{"formula": "Ag1 Bi1 Br6 Rb2", "sg": "Fm-3m", "xc": "HSE", "net spin moment [μB per atom]": 0.00}
{"formula": "NaTaWO6", "sg": "I4/mmm", "xc": "r²SCAN", "net spin moment [μB per atom]": 0.00}
{"formula": "As2 Co2 Sr1", "sg": "I4/mmm", "xc": "r²SCAN", "net spin moment [μB per atom]": 0.00}
{"formula": "Cs2 I6 Mo1", "sg": "Amm2", "xc": "r2SCAN+rVV10", "net spin moment [μB per atom]": 0.00}
{"formula": "zircon-type YAsO4", "sg": "I41/amd", "xc": "r²SCAN", "net spin moment [μB per atom]": 0.00}
{"formula": "Sb2SiO5", "sg": "P-421m", "xc": "GGA-PBE", "net spin moment [μB per atom]": 0.00}
{"formula": "F1 Lu1 S1", "sg": "Cmcm", "xc": "GGA-PBE", "net spin moment [μB per atom]": 0.00}
{"formula": "Cu2 Li5 Sc1", "sg": "P4/mmm", "xc": "GGA-PBE", "net spin moment [μB per atom]": 0.00}
{"formula": "F2 Li6 Mg1 Mo1 O6", "sg": "Immm", "xc": "r²SCAN", "net spin moment [μB per atom]": 0.00}
{"formula": "double perovskite Ba2ZnUO6", "xc": "r2SCAN+U", "net spin moment [μB per atom]": 0.00}
{"formula": "bischofite (MgCl2·6H2O)", "xc": "r2SCAN+D3", "net spin moment [μB per atom]": 0.00}
{"formula": "Na1 Nd1 S2", "sg": "R-3m", "xc": "r²SCAN", "remark": "4f moments left out", "net spin moment [μB per atom]": 0.00}
{"formula": "ordered Cs0.5Li0.5Si", "sg": "I-42d", "xc": "r²SCAN", "net spin moment [μB per atom]": 0.00}
{"formula": "Ag1 As2 Lu1", "sg": "P4/nmm", "xc": "r²SCAN", "net spin moment [μB per atom]": 0.00}
{"formula": "Cs2LiCrCl6", "sg": "P-3m1", "xc": "r2SCAN+rVV10", "net spin moment [μB per atom]": 0.00}
{"formula": "TlCr2Te4", "sg": "Fd-3m", "xc": "r²SCAN", "net spin moment [μB per atom]": 0.89}
{"formula": "Al1 B1 Ba1 O4", "sg": "P212121", "xc": "r²SCAN", "net spin moment [μB per atom]": 0.00}
{"formula": "Ag1 C4 Cu1 K2", "sg": "P42/mnm", "xc": "r²SCAN", "net spin moment [μB per atom]": 0.00}
{"formula": "Be1 O1", "sg": "P42/mnm", "xc": "r²SCAN", "net spin moment [μB per atom]": 0.00}
{"formula": "B2 Fe1 Mo1 Nb1", "sg": "Cmmm", "xc": "r²SCAN", "net spin moment [μB per atom]": 0.00}
{"formula": "Au2 K2 S4 Sn1", "sg": "C222", "xc": "r²SCAN", "net spin moment [μB per atom]": 0.00}
{"formula": "Al1 Eu2 O6 Ta1", "sg": "R-3", "xc": "GGA-PBE", "net spin moment [μB per atom]": 1.40}
{"formula": "Cs1 La1 O4 Ti1", "sg": "P4/nmm", "xc": "HSE", "net spin moment [μB per atom]": 0.00}
{"formula": "Cs2 O4 U1", "sg": "I4/mmm", "xc": "r2SCAN+U", "net spin moment [μB per atom]": 0.00}